Calculated properties

Cl1 H2 La1, 2D sheet by PBEsol => E<sub>vac</sub> − E<sub>CBM</sub> 3.90 eV
In2 Sn7(10-11) in #162, 8.5 Å slab by MVS => calculated band gap E<sub>g</sub> 0.00 eV